First-principles data

| formula | symmetry | system | method | remark | log10 of the nitrogen solubility (atoms per host atom) at 400 °C | log10 of the nitrogen solubility (atoms per host atom) at 800 °C |
|---|---|---|---|---|---|---|
| vanadium aluminium carbide | P63/mmc | N interstitial (N(i)), under 1 bar each of NH3 and H2, if no compound forms | RPBE on rescaled r²SCAN geometries | not checked against measurements; beyond the dilute limit, so only a formal value | -1.6 | -0.6 |